Computed values

With PBE+U, we obtain for VZr2F11 in Ibam a mean atomic volume of 14 Å³/atom.
With GGA-PBE, we obtain for PtNi3Ge2Si2 in Pm, #6 (biaxially strained by +0.75% in the (001) plane) a near-Fermi-level density of states (DOS, window half-width ≈ 0.2 eV) of 0.303 states/eV per atom, an energy relative to the unstrained structure of 1.099 meV atom⁻¹ and a mean biaxial stress (tension positive) of 1.771 GPa.
With SevenNet-0 (machine-learned potential), we obtain for Hf2Zr4CB5 in P3m1, #156 a lowest zone-center optical phonon frequency (negative if imaginary) of 74.04 cm⁻¹.
With GGA-PBEsol, we obtain for Ru11Rh in Amm2, #38 (biaxially strained by +2.4% in the (010) plane) a near-Fermi-level density of states (DOS, window half-width ≈ 0.4 eV) of 0.878 states/eV per atom, an energy relative to the unstrained structure of 32.78 meV atom⁻¹ and a mean biaxial stress (tension positive) of 15.67 GPa.
With GGA-PBE, we obtain for Al12Sb3PAs8 in Cm, #8 (biaxially strained by +0.5% in the (001) plane) a longest P–X distance (X = first-shell neighbor) of 2.455 Å and a perpendicular strain ε_⊥ along the (001) normal of -0.387 %.
Calculations on Li2CaI4 in P-42m, #111 with GGA-PBE yield a theoretical minimum direct band gap of 4.117 eV.
Calculations on SnSiGe in Cm, #8 (biaxially strained by +0.8% in the (100) plane) with r²SCAN yield an energy relative to the unstrained structure of 1.504 meV atom⁻¹ and a mean biaxial stress (tension positive) of 1.170 GPa.
With HSE, we obtain for hexagonal-diamond Ge in P63/mmc (+1.2% biaxial strain in the (0001) plane) a theoretical band-gap energy of 0.2 eV.
With vdW-DF-C09, we obtain for AlScInN3 in C2/m, #12 (C2-ordered, unlike-pair fraction 57%) (remark: doubtful: it includes the strain energy of another functional's geometry) a total energy with respect to the Imm2-ordered phase of -15.45 meV atom⁻¹.
Calculations on Be2YNbSi2 in P-3m1 with MACE-MPA-0 (machine-learned potential) yield a lowest zone-center optical phonon frequency (negative if imaginary) of 154.8 cm⁻¹.
With WC, we obtain for Hf2Ti2C3N in R-3m, #166 (biaxially strained by +2% in the (0001) plane) a near-Fermi-level density of states (DOS, window half-width ≈ 0.2 eV) of 0.155 states/eV per atom.
Calculations on SnSi5C6 in Cm (-1.2% biaxial strain in the (001) plane) with GGA-PBEsol yield an orientationally averaged effective hole mass (harmonic average) of 0.519 m_0, an energy relative to the unstrained structure of 4.133 meV atom⁻¹ and a mean biaxial stress (tension positive) of -5.034 GPa.